{"compound": "tetragonal rutile O2Sn", "system": "on the r2SCAN structure", "measured": "refractive index = 2 (at 589 nm), size of the birefringence = 0.098 (cassiterite, at 589 nm)", "method": "r2SCAN with independent particles and HSE06's gap, at long wavelengths", "refractive index": 1.94, "Δn": 0.0787}